Calculations on MgCd3Te4 (P-43m) with HSE06 yield an average volume per atom of 34.9 Å3/atom.
Calculations on Co5Ni (Pm) with r²SCAN yield an average volume per atom of 10.6 Å3/atom.